Computed values

At the r²SCAN level, Ca6MgAg2 [Immm] shows a PDOS(EF) of calcium 3d orbitals per eV per atom of Ca of 0.75 and a PDOS(EF) of silver 4d orbitals per eV per atom of Ag of 0.026.
According to r²SCAN, MnHf2Ge2 [No. 12] has a PDOS(EF) of hafnium 5d orbitals per eV per atom of Hf of 0.44, a PDOS(EF) of manganese 3d orbitals per eV per atom of Mn of 0.51, a PDOS(EF) of germanium 4s orbitals per eV per atom of Ge of 0.007 and a PDOS(EF) of germanium 4p orbitals per eV per atom of Ge of 0.078.
According to r2SCAN+U, AgCu4F8 [C2/m] has a PDOS(EF) of silver 4d orbitals per eV per atom of Ag of 0.056, a PDOS(EF) of copper 3d orbitals per eV per atom of Cu of 2.36 and a PDOS(EF) of fluorine 2p orbitals per eV per atom of F of 0.23.
At the r²SCAN level, Al3Ti4Sc2N3 [No. 15] shows a PDOS(EF) of scandium 3d orbitals per eV per atom of Sc of 0.56, a PDOS(EF) of titanium 3d orbitals per eV per atom of Ti of 0.70, a PDOS(EF) of aluminum 3p orbitals per eV per atom of Al of 0.14 and a PDOS(EF) of nitrogen 2p orbitals per eV per atom of N of 0.046.
At the r²SCAN level, InPd4Sc2Y [No. 166] shows a PDOS(EF) of yttrium 4d orbitals per eV per atom of Y of 0.61, a PDOS(EF) of scandium 3d orbitals per eV per atom of Sc of 0.68, a PDOS(EF) of palladium 4d orbitals per eV per atom of Pd of 0.19, a PDOS(EF) of indium 5s orbitals per eV per atom of In of 0.087 and a PDOS(EF) of indium 5p orbitals per eV per atom of In of 0.46.
At the r²SCAN level, YCo2Zn5 [Immm] shows a PDOS(EF) of yttrium 4d orbitals per eV per atom of Y of 0.53, a PDOS(EF) of cobalt 3d orbitals per eV per atom of Co of 0.61 and a PDOS(EF) of zinc 3d orbitals per eV per atom of Zn of 0.008.
According to r²SCAN, Pd2GeAs [No. 26] has a PDOS(EF) of palladium 4d orbitals per eV per atom of Pd of 0.30, a PDOS(EF) of germanium 4s orbitals per eV per atom of Ge of 0.12, a PDOS(EF) of germanium 4p orbitals per eV per atom of Ge of 0.36, a PDOS(EF) of arsenic 4s orbitals per eV per atom of As of 0.10 and a PDOS(EF) of arsenic 4p orbitals per eV per atom of As of 0.43.
At the r²SCAN level, Au2CuSc [No. 59] shows a PDOS(EF) of scandium 3d orbitals per eV per atom of Sc of 0.75, a PDOS(EF) of copper 3d orbitals per eV per atom of Cu of 0.073 and a PDOS(EF) of gold 5d orbitals per eV per atom of Au of 0.074.
At the r²SCAN level, Zr4Se5S [C2/m] shows a PDOS(EF) of zirconium 4d orbitals per eV per atom of Zr of 0.44, a PDOS(EF) of selenium 4p orbitals per eV per atom of Se of 0.10 and a PDOS(EF) of sulfur 3p orbitals per eV per atom of S of 0.018.
At the r²SCAN level, Ga13Mg3 [No. 38] shows a PDOS(EF) of gallium 4s orbitals per eV per atom of Ga of 0.12 and a PDOS(EF) of gallium 4p orbitals per eV per atom of Ga of 0.30.
At the r²SCAN level, BePt2Lu [No. 63] shows a PDOS(EF) of lutetium 5d orbitals per eV per atom of Lu of 0.36, a PDOS(EF) of lutetium 4f orbitals per eV per atom of Lu of 0.002 and a PDOS(EF) of platinum 5d orbitals per eV per atom of Pt of 0.13.
At the r²SCAN level, Cu2SbSe4 [No. 111] shows a PDOS(EF) of copper 3d orbitals per eV per atom of Cu of 0.89, a PDOS(EF) of antimony 5s orbitals per eV per atom of Sb of 0.026, a PDOS(EF) of antimony 5p orbitals per eV per atom of Sb of 0.079 and a PDOS(EF) of selenium 4p orbitals per eV per atom of Se of 0.95.
According to r²SCAN, Ti3C2Bi [No. 194] has a PDOS(EF) of titanium 3d orbitals per eV per atom of Ti of 0.80, a PDOS(EF) of carbon 2p orbitals per eV per atom of C of 0.051, a PDOS(EF) of bismuth 6s orbitals per eV per atom of Bi of 0.031 and a PDOS(EF) of bismuth 6p orbitals per eV per atom of Bi of 0.33.
At the r²SCAN level, Al7Zn5La [No. 44] shows a PDOS(EF) of lanthanum 5d orbitals per eV per atom of La of 0.54, a PDOS(EF) of lanthanum 4f orbitals per eV per atom of La of 0.19, a PDOS(EF) of zinc 3d orbitals per eV per atom of Zn of 0.016 and a PDOS(EF) of aluminum 3p orbitals per eV per atom of Al of 0.27.
According to r²SCAN, Ni9Co2Cr [No. 123] has a PDOS(EF) of chromium 3d orbitals per eV per atom of Cr of 2.63, a PDOS(EF) of cobalt 3d orbitals per eV per atom of Co of 0.91 and a PDOS(EF) of nickel 3d orbitals per eV per atom of Ni of 0.85.
At the r2SCAN+rVV10 level, Bi4Sb3Te [No. 6] shows a PDOS(EF) of bismuth 6s orbitals per eV per atom of Bi of 0.019, a PDOS(EF) of bismuth 6p orbitals per eV per atom of Bi of 0.69, a PDOS(EF) of antimony 5s orbitals per eV per atom of Sb of 0.067, a PDOS(EF) of antimony 5p orbitals per eV per atom of Sb of 0.18, a PDOS(EF) of tellurium 5s orbitals per eV per atom of Te of 0.084 and a PDOS(EF) of tellurium 5p orbitals per eV per atom of Te of 0.30.